First-principles data

According to DD-RSH-CAM with spin-orbit coupling, monoclinic Ga2AlAsSe3 in Cm, no. 8 has a calculated excess of the least direct gap over the band gap by DD-RSH-CAM of 0.10 eV. At the HSE level, monoclinic RbCuTe3 in P21/c, no. 14 shows a calculated band gap of 1.32 eV. According to r²SCAN, tetragonal Rh18Zn11B8 in P4/mbm, no. 127 has a density of 9.87 g/cm³, an energy above competing phases of 6 meV/atom, a cohesive energy of 4.90 eV/atom and a states at Fermi level of 0.26 per eV per atom. According to HSE, monoclinic MgRu15C64O64 in C2/m, no. 12 has a calculated band gap with spin-orbit coupling of 1.85 eV. At the the study of doping limits (r²SCAN, against HSE06's band edges) level, triclinic RuSi4P4 in P1, no. 1 shows a n-type doping limit below the conduction-band bottom of -0.17 eV, a p-type doping limit above the valence-band top of 0.40 eV and a lower doping limit of -0.17 eV. At the HSE level, tetragonal Mg4CdS5 in I-4m2, no. 119 shows a calculated band gap of 3.74 eV. At the the study of a defect (r²SCAN, against HSE06's band edges) level, interstitial F in Ca2Bi2O5 in P-1 shows a defect's formation energy in mid-gap, under the growth that favours it of 0.58 eV and a mid-gap cost of interstitial F from its element of -3.12 eV. According to r²SCAN, triclinic Cd15MnSi16N32 in P1, no. 1 has a calculated band gap of 1.69 eV. At the r²SCAN+U+rVV10 level, monoclinic LiFeCl4 in P21/c, no. 14 shows a bulk modulus of 15 GPa. According to r²SCAN+rVV10, monoclinic Th2OsSi2 in C2/m, no. 12 has a shear modulus of 54 GPa and a Young's modulus of 139 GPa. At the r²SCAN level, trigonal Ta4Nb2W3 in P-3m1, no. 164 shows a root-mean-square Fermi velocity of 5.71 10⁵ m/s, a plasma frequency along a of 7.07 eV, a plasma frequency along b of 7.07 eV and a plasma frequency along c of 6.21 eV. At the r²SCAN+rVV10 level, the (100) surface of Bi2Se2S in Pnma shows an ionization energy of 5.57 eV. At the r²SCAN level, hexagonal LaScNiP2 in P63mc, no. 186 (species: O2) shows an energy given off on taking up O2 of 9.61 eV per molecule and a mass that the first step takes up as O2 of 2.6 %. According to r²SCAN, Ag8Ta(BC4N4)7(CN)4 in R3 has a volume of 19.0 Å³ per atom. According to r²SCAN, a (20-1)-oriented surface of monoclinic Ba8La15TiO32 in C2/m, no. 12 has a surface energy of 0.81 J/m². At the the study of a defect (r²SCAN, against HSE06's band edges) level, P_S in orthorhombic HgZn3S4 in Pmn21, no. 31 shows a defect's formation energy in mid-gap, under the growth that favours it of 1.35 eV. At the a hydrogen-like model (on r²SCAN's band mass) level, C_As in rhombohedral ZnGaAsS in R3m, no. 160 (remark: a hydrogen-like estimate) shows a defect's acceptor level, above the valence-band top of 0.04 eV and a defect's deepest level, from the nearer band edge of 0.04 eV. According to r²SCAN+rVV10, O_i in rhombohedral Pr3Th5As8 in R-3m, no. 166 (remark: 4f moments left out) has a volume that one added O atom takes up of 5.2 Å³ and a change of the cell's net moment with one O atom added of 0.00 μB. According to r²SCAN+rVV10, rhombohedral CaGa2I6 in R3, no. 146 has a bulk modulus of 11 GPa. According to revTPSS, F_i in tetragonal Mg2Pt6B in P4/mmm, no. 123 has a binding energy of one added F atom of 1.50 eV, a volume that one added F atom takes up of 8.3 Å³ and a change of the cell's net moment with one F atom added of 0.00 μB. At the r²SCAN level, Cu3GeSe4 in I-42m shows a volume of 21.1 Å³ per atom. According to HSE, triclinic La8V7SbO32 in P1, no. 1 (NSP calculation) has a density of 5.17 g/cm³. At the r²SCAN+U level, monoclinic Hf2TiO6 in C2/m, no. 12 shows a magnetic moment of 0.00 μB per atom. At the r²SCAN level, Ti4SnSi7 in P-1 shows a shear modulus of 97 GPa and a Young's modulus of 230 GPa. At the DD-r²SCANH with spin-orbit coupling level, Sr2ScNbO6 in P21/c shows a calculated band gap of 5.42 eV. At the HSE level, SrLaPt in Pmmn shows a calculated band gap of 0.00 eV. At the r²SCAN level, a (001)-oriented surface of monoclinic BiSc7In8Se16 in C2/m, no. 12 shows a surface energy of 0.10 J/m². According to r²SCAN, cubic Ho3Au3Sb4 in I-43d, no. 220 (remark: 4f moments left out) has a magnetic moment of 0.00 μB per atom. At the r²SCAN with spin-orbit coupling level, YAsTe in Pnma shows an inversion energy by r2SCAN (negative if inverted) of 0.35 eV. At the r²SCAN level, tetragonal Fe10GaAl5 in I422, no. 97 shows a formation energy of -0.09 eV per atom. At the GGA-PBEsol level, tetragonal CoAl5 in I4/mcm, no. 140 shows a volume of 15.2 Å³ per atom. According to HSEsol, cubic PbMg12Cd3Te16 in I-43m, no. 217 has a calculated band gap of 2.20 eV.